Within r2SCAN meta-GGA, tetragonal HfNi<sub>9</sub>Al<sub>2</sub> (No. 123) is found to have a B<sub>0</sub> of 201 GPa.
Within r2SCAN meta-GGA, hexagonal Ca<sub>2</sub>PtGe<sub>3</sub> (No. 191) is found to have a B<sub>0</sub> of 70 GPa.
Within r2SCAN meta-GGA, Y6C2AsS3 (C2/m) is found to have a B<sub>0</sub> of 99 GPa.
hexagonal Sc<sub>2</sub>Mn<sub>3</sub>Ni (No. 194) was studied in r2SCAN meta-GGA, where its B<sub>0</sub> equals 80 GPa.
hexagonal EuCo<sub>2</sub>Al<sub>9</sub> (No. 191) was studied in r2SCAN meta-GGA, where its B<sub>0</sub> equals 92 GPa.
Ta2Co12P7 (P-6) was studied in r2SCAN meta-GGA, where its B<sub>0</sub> equals 247 GPa.
Within r2SCAN meta-GGA, hexagonal Mn<sub>2</sub>AsTe (No. 187) is found to have a B<sub>0</sub> of 64 GPa.
orthorhombic Ni<sub>2</sub>Pt (No. 63) was studied in r2SCAN meta-GGA, where its B<sub>0</sub> equals 229 GPa.